Within PBEsol on r²SCAN geometries, antimony on the aluminum site in nickel monoaluminide (space group Pm-3m) (remark: not checked against measurements) is found to have a heat of solution of antimony (references: bulk Sb and bulk Al) of 1.88 eV.
Within PBEsol on r²SCAN geometries, Pt on Ti's site in Ti3SiC2 (space group P63/mmc) (the lowest of the inequivalent sites) (remark: not checked against measurements) is found to have a heat of solution of platinum (references: bulk Pt and bulk Ti) of 2.70 eV.
Within r²SCAN+rVV10 on r²SCAN geometries, a single interstitial Sb atom in a-SiBCN:H with 8% H (charge state +1, EF at midgap, averaged over the lowest-energy site of each cell) (remark: not checked against measurements; the glass is a bond-switching model; the guest binds to a flaw of the glass in some cells; the glass settled further in some cells; charge or spin leaves the guest in some cells) is found to have a solution energy referenced to bulk Sb of 1.55 eV and an E_sol vs. isolated Sb atom of -1.24 eV.
Tin in an interstitial position in molybdenum mononitride (space group Pnma) was studied in optB86b-vdW on r²SCAN geometries (remark: not checked against measurements; the perfect host can distort, which makes this less sure; it pushes an atom of Mo off its site), where its solution energy of Sn relative to bulk Sn equals 10.90 eV.
Within PBEsol on r²SCAN geometries, Cr on Al's site in TiAlN2 (space group I41/amd) (an ordered alloy) (remark: not checked against measurements) is found to have a heat of solution of chromium (references: bulk Cr and bulk Al) of 0.87 eV.
Within DFT (r2SCAN), a substitutional beryllium atom in copper (space group Fm-3m) (remark: not checked against measurements) is found to have a solution energy of Be relative to bulk Be of 0.04 eV.
an added In atom in a-LaAlO3 (charge state +2, EF at midgap, averaged over the lowest-energy site of each cell) was studied in r²SCAN+rVV10 on r²SCAN geometries (remark: not checked against measurements; a learned potential made the glass), where its solution energy referenced to bulk In equals 1.20 eV and its E_sol vs. isolated In atom equals -1.45 eV.
Within DFT (r2SCAN), tin on the tantalum site in tantalum diboride (space group P6/mmm) (remark: not checked against measurements; the ideal crystal is unstable in this method) is found to have a heat of solution of tin (references: bulk Sn and bulk Ta) of 6.99 eV.
Potassium on the titanium site in titanium disilicide (space group Cmcm) was studied in optB86b-vdW on r²SCAN geometries (remark: not checked against measurements), where its heat of solution of potassium (references: bulk K and bulk Ti) equals 5.68 eV.
Cl bound to the Nb vacancy in niobium diboride (space group P6/mmm) (Cl coordinated by 10 B and 2 Nb, vacancy formation energy included, Cl from HCl releasing H2, removed Nb referenced to elemental Nb) was studied in r²SCAN+rVV10 on rescaled r²SCAN geometries (remark: not checked against measurements; the real crystal is probably full of vacancies, unlike this ideal one), where its solution energy without ZPE correction equals 8.41 eV and its solution energy E_sol with r²SCAN ZPE equals 8.41 eV.
Yttrium on the palladium site in dipalladium silicide (space group P-62m) (lowest-energy inequivalent site, rich limits bounded by the elemental phases or spontaneous vacancy formation, competing compounds not considered) was studied in PBEsol on r²SCAN geometries (remark: not checked against measurements), where its solution energy of Y under Pd-rich conditions, relative to bulk Y equals -0.49 eV and its solution energy of Y under Si-rich conditions, relative to bulk Y equals -1.64 eV.
Within RPBE on r²SCAN geometries, chromium on the hafnium site in hafnium(III) nitride (space group Fm-3m) (chemical potentials bounded by the elemental phases or spontaneous vacancy formation, competing compounds not considered) (remark: not checked against measurements) is found to have a solution energy of Cr under Hf-rich conditions, relative to bulk Cr of 2.36 eV and a solution energy of Cr under N-rich conditions, relative to bulk Cr of 1.59 eV.